Computed values

* NiCo5Ir [Cmmm], ε_biax = +3% in the (100) plane: PBEsol largest Co–ligand distance in the first coordination shell 2.616 Å, relative change in the (100) interplanar spacing -3.441 %
* AgCo4WNb2 [Pmmm]: r²SCAN largest Co–ligand distance in the first coordination shell 2.763 Å
* Co2MoTi3Si3 [Amm2], ε_biax = -1% in the (001) plane: r²SCAN largest Co–ligand distance in the first coordination shell 2.406 Å, relative change in the (001) interplanar spacing 0.717 %
* Co2Rh3V3 [Immm], P = 8 GPa: PBEsol largest Co–ligand distance in the first coordination shell 2.552 Å, ΔV/V -2.866 %
* Ni3PdCo [Imm2], +1.2% axial strain in the [001] direction: PBEsol largest Co–ligand distance in the first coordination shell 2.813 Å, mean transverse strain ε_trans -0.398 %
* CoZr2Si2 [C2/m], +0.75% axial strain in the [001] direction: r²SCAN largest Co–ligand distance in the first coordination shell 2.405 Å, mean transverse strain ε_trans -0.175 %
* CoW5 [Cmmm], -0.75% axial strain in the [100] direction: PBEsol largest Co–ligand distance in the first coordination shell 2.680 Å, mean transverse strain ε_trans 0.243 %
* In2Co [Fddd], P = 7.5 GPa: r²SCAN largest Co–ligand distance in the first coordination shell 2.693 Å, ΔV/V -6.292 %
* Y2Co2CIn2 [C2/m], P = 5 GPa: r²SCAN largest Co–ligand distance in the first coordination shell 1.752 Å, ΔV/V -4.838 %
* Ni3CoSi8 [Cmmm], ε_biax = +0.75% in the (010) plane: r²SCAN largest Co–ligand distance in the first coordination shell 2.304 Å, relative change in the (010) interplanar spacing -0.863 %
* Ga2CoHf [Cmcm], ε_biax = +1% in the (100) plane: r²SCAN largest Co–ligand distance in the first coordination shell 2.858 Å, relative change in the (100) interplanar spacing -0.939 %
* Ni5CoFe2 [Pmmm], -1.2% axial strain in the [001] direction: PBEsol largest Co–ligand distance in the first coordination shell 2.484 Å, mean transverse strain ε_trans 0.447 %
* AlCoFe2Sc2 [C2/m], ε_biax = -1% in the (100) plane: PBEsol largest Co–ligand distance in the first coordination shell 2.471 Å, relative change in the (100) interplanar spacing 1.074 %
* Ni8Pt2Co [C2/m], ε_biax = +1% in the (010) plane: PBEsol largest Co–ligand distance in the first coordination shell 2.501 Å, relative change in the (010) interplanar spacing -1.246 %
* CoNi2Se4 [C2/m], -0.5% biaxial strain in the (010) plane: r²SCAN largest Co–ligand distance in the first coordination shell 2.753 Å, relative change in the (010) interplanar spacing 0.439 %
* Co3Ru4Mo [Cmm2], P = 1.5 GPa: r²SCAN largest Co–ligand distance in the first coordination shell 2.710 Å, ΔV/V -0.547 %